Calculated properties

compound  symmetry  case  theory  remark  formation energy [eV per atom]
YBiO$_{2}$Cl$_{2}$  P4mm, no. 99  m/n superlattice, m = 1, n = 1  SevenNet-0 (machine-learned potential)  -  -2.23
TaMoN$_{2}$  P$\bar{6}$m2, no. 187  -  rSCAN  doubtful: it includes the strain energy of another functional's geometry  -0.87
HfVAl$_{2}$Sb$_{2}$  F222, no. 22  -  MACE-MPA-0 (machine-learned potential)  -  -0.10
Cs$_{2}$Na$_{2}$TeS  P4mm, no. 99  m/n superlattice, m = 1, n = 1  PBE+D3(BJ)  -  -1.10